Pd₃AuP₈ (space group No. 148), S_P center (next to 1 P and 3 Pd), 6.25% S substitution / vdW-DF-C09 / N(E) within ~0.4 eV of EF 0.380 states/eV per atom
6H-BaFeO₃ / DFT (r2SCAN) / N(E) within ~0.4 eV of EF 0.231 states/eV per atom / spin polarisation near the Fermi level -90.75 % / highest spin moment of any atom 3.764 μ_B
Mg₂Sc₂MnS₆, (110)-oriented slab, film thickness ~10 Å, plane indexed on the ordered lattice, Se replacing the outermost S atoms / hybrid DFT (HSE06) / E_vac − E_VBM 5.98 eV
TeAsCl (space group P3m1) / MS0 / calculated band gap 1.23 eV
TiNiAs (space group No. 62), (001) slab, 10.6 Å thick film / DFT (PBEsol) / N(E) within ~0.2 eV of EF 0.996 states/eV per atom
YAgAl (space group No. 189), (10-10) slab, 18.6 Å thick film / WC / N(E) within ~0.2 eV of EF 0.702 states/eV per atom
Mn2PdPtTe8 (space group C2/m) / BEEF-vdW (remark: doubtful: it includes the strain energy of another functional's geometry) / formation energy -0.20 eV/atom
MgCdTe2 (space group R3m), (11-20) surface, 4.6 Å film / hybrid DFT (HSE06) / mean nearest-neighbor separation 2.735 angstrom / extent of the slab's atomic coordinates along the surface normal 2.837 angstrom / shortest interatomic distance d_min 2.714 angstrom
cubic perovskite BaNbO₃, As_Nb center, 1 in every 7 substituted / DFT (r2SCAN) / N(E) within ~0.4 eV of EF 0.208 states/eV per atom
LiCaCoH6 (space group F-43m), (110) surface, 9.4 Å film / hybrid DFT (HSE06) / calculated band gap 4.35 eV
ZnAl (space group P4/nmm) / optB88-vdW (remark: doubtful) / N(E) within ~0.2 eV of EF 0.326 states/eV per atom / mean magnitude of the group velocity on the Fermi surface 10.97 10⁵ m/s
Cu₂PdSiTe₄ (space group No. 121), neutral v_Si center, 32-atom supercell / DFT (r2SCAN) / mean radial shift ⟨Δr⟩ of the defect's first neighbours (negative if inward) -0.097 angstrom / maximum host-atom displacement 0.127 angstrom
Ba₂Au₅Ga, (100)-oriented slab, ca. 10 Å thick, in the ordered crystal's own setting / DFT (r2SCAN) / vacuum work function 3.87 eV
Mg₂SeTe (space group No. 166), (11-20) slab, 6.0 Å thick film / MACE-MPA-0 (machine-learned potential) / surface energy per unit area 0.53 J/m²
Sc5Te8 (space group C2/m), Se substituting for Te (site 2 of 3), 1 in 16 / hybrid DFT (HSE06) (remark: doubtful: it includes the strain energy of another functional's geometry) / energy of substitution -0.73 eV
Ni₆Ge₂Si (space group No. 189), (10-10) slab, 5.6 Å thick film / HSE12s / N(E) within ~0.2 eV of EF 0.251 states/eV per atom
Mg₃Zn₄O₇ (space group No. 44), N_O center (site 4 of 4), 1 in every 14 substituted / DD-r2SCANH (remark: doubtful) / calculated largest gap near EF 3.403 eV
Ti₃InS₆ (space group No. 148), (11-20) slab, 5.8 Å thick film / MACE-MPA-0 (machine-learned potential) / surface energy per unit area 0.36 J/m²
Hf₃Ta₄C₇ (space group No. 8), B_C center (site 6 of 7), 1 in every 21 substituted / hybrid DFT (HSE06) / N(E) within ~0.4 eV of EF 0.201 states/eV per atom
MgCd₂SSe₂ (space group No. 71) / OFR2 / harmonic mean of the directional hole effective masses 0.499 m_e
NaYCo₄O₈ (space group No. 216), Mn_Co center, 1 in every 8 substituted / DFT (PBEsol) / a 8.355 angstrom / average distance from the dopant site to its 6 nearest neighbors 1.933 angstrom / ΔV_atom/V_atom 0.841 %
La₈Bi₃Te₄Se (space group No. 166), neutral v_La center (next to 3 Bi and 3 Te), 32-atom supercell / HSEsol / N(E) within ~0.4 eV of EF 0.374 states/eV per atom
PdNi₃ (space group No. 12) / DFT (r2SCAN) (remark: without LO-TO splitting) / highest-frequency Γ mode without LO–TO splitting 276 cm-1
CaZnIn (space group No. 62), neutral v_Ca center, 24-atom supercell / DFT (r2SCAN) / N(E) within ~0.4 eV of EF 0.421 states/eV per atom